Calculated properties

formula & theory & activation barrier from the separately adsorbed reactants [eV] \\
\hline
step from cyclo[C(CHCH$_3$)CHCHCHCH]* and O* (initial state) to cyclo[C(CHCH$_2$)CHCHCHCH]* and OH* (final state) on the Ru(10$\bar{1}$1) facet & RPBE//rev-vdW-DF2 & 1.37 \\